First-principles data

crystal; system; method; remark; Ca-43 hyperfine principal value with the smallest modulus [MHz]; middle principal ⁴³Ca hyperfine interaction constant by absolute value [MHz]; largest-magnitude principal value of the ⁴³Ca hyperfine tensor [MHz]
w-aluminum nitride; Ca_Al-Ge_Al complex, charge -1, spin 1/2, about C1 symmetry, nucleus: Ca with 5 N at 2.19 to 2.96 Å, part of the defect, 3.28 Å from the atom with the most spin; HSE; "this charge is never the stable one; the isotropic part lacks core polarization"; 0.04; 0.11; -0.28